Calculated properties

The (01-11) surface plane of CaZn2N2 (space group P-3m1, no. 164) was studied in r2SCAN meta-GGA, where its adsorption energy of whole CH4 in r2SCAN equals -0.13 eV.

The (10-11) surface plane of YCu2 (space group P6/mmm, no. 191) was studied in r2SCAN meta-GGA, where its adsorption energy of whole CH4 in r2SCAN equals -0.16 eV.

Within r2SCAN meta-GGA, the (001) surface plane of Ba3HfTi2N6 (space group P4/nmm, no. 129) is found to have an adsorption energy of whole CH4 in r2SCAN of -0.12 eV.

Within r2SCAN meta-GGA, the (0001) surface plane of LaIrIn (space group P63/mmc, no. 194) is found to have an adsorption energy of whole CH4 in r2SCAN of -0.10 eV.

Within r2SCAN meta-GGA, the (001) surface plane of LaNiIrGa2 (space group P4/nmm, no. 129) is found to have an adsorption energy of whole CH4 in r2SCAN of -0.15 eV.

The (100) surface of In4As3P (space group P-43m) was studied in r2SCAN meta-GGA, where its adsorption energy of whole CH4 in r2SCAN equals -0.12 eV.

Within r2SCAN meta-GGA, the (11-21) surface of DyPtIn (space group P-62m) is found to have an adsorption energy of whole CH4 in r2SCAN of -0.25 eV.

Within r2SCAN meta-GGA, the (001) surface of In2TiTe4 (space group I-4) is found to have an adsorption energy of whole CH4 in r2SCAN of -0.06 eV.